At the LAK level, Co$_7$Ni [Pmm2] shows a net magnetic moment μ of 1.7 μ_B/atom.